Simulation summary

crystal	space group	system	theory	remark	result	experimental value
ordered Mg1.5Cd0.5Ag	P4/mmm	-	SevenNet-0 (machine-learned potential)	doubtful: it relaxed to a cell whose proportions differ from the given one's by over 8%	compression modulus 52 GPa	-
scheelite-type calcium molybdenum oxide	I41/a	(100) in-plane biaxial strain of +1.6%	BEEF-vdW	-	hole effective mass (harmonic mean over directions) 2.460 m₀; strain energy 2.220 meV atom⁻¹; mean in-plane stress (negative in compression) 1.832 GPa	-
Fe5Ir	Cmmm	-	r²SCAN-L	-	magnetization M 2.27 μ_B/atom	-
La2PbTiO6	R3	-	GGA-PBEsol	-	median optical excitation energy 6.066 eV	-
RbCo2Se2	I4/mmm	at the lattice parameters of CsCo2Se2	LDA	-	magnetization M 0.31 μ_B/atom	-
Ni4PdAl3	P4/mmm	-	PET-OMat-S (machine-learned potential)	-	frequency of the lowest Γ-point optical mode (negative values denote imaginary frequencies) 138.1 cm-1	-
Co3Au3Sn2	Pm	-1% [010] uniaxial strain	r²SCAN	-	magnetization M 0.00 μ_B/atom	-
magnetite (ferrosoferric oxide)	Fd-3m	+1% [110] uniaxial strain	HSE	-	magnetization M 0.57 μ_B/atom	unstrained Fe3O4 (magnetite, Fd-3m): saturation moment per atom 0.586 μB (0 K)
AuSn2Sb3	Cm	Imm2 ordering	PET-OMat-S (machine-learned potential)	-	total energy with respect to the Cc-ordered phase 0.228 meV atom⁻¹	-
TiSiC2	P63mc	-	r²SCAN	-	formation enthalpy -0.26 eV/atom	-
TiTa2NiAl8	Fmmm	ordering with Fmmm symmetry, 80% of pairs unlike	PET-OMat-S (machine-learned potential)	-	formation enthalpy -0.26 eV/atom	-
Hg2Zn3Te5	I-4m2	+1.5% biaxial strain in the (001) plane	r²SCAN	-	mean atomic volume 31.6 Å3/atom	-